DFT results

| crystal | case | functional | remark | core-level Ta 4f7/2 binding-energy shift (relative to Ta bonded to 5 N in gaseous Ta(NMe2)5) [eV] | initial-state part of the Ta 4f7/2 shift (relative to Ta bonded to 5 N in gaseous Ta(NMe2)5) [eV] | final-state (screening) part of the Ta 4f7/2 shift (relative to Ta bonded to 5 N in gaseous Ta(NMe2)5) [eV] |
|---|---|---|---|---|---|---|
| α-cristobalite SiO2(101) slab with single (Q3) silanols at a coverage of 4.9 nm⁻² | Ta atom (in C6H19N3OTa; bonded to 3 N and O, and to O of the surface) of the adsorbed product of the step O-Ta(NMe2)4* + H2O → O-Ta(NMe2)3(OH)* + HNMe2 (earlier: Ta(NMe2)5 binds at O-H and loses NMe2 as HNMe2), coverage 0.61 per nm² | r2SCAN ΔSCF on r2SCAN+rVV10 geometries | not checked against measurements; the product may have lower forms; less sure for a transition metal in a compound | 1.37 | 1.65 | -0.28 |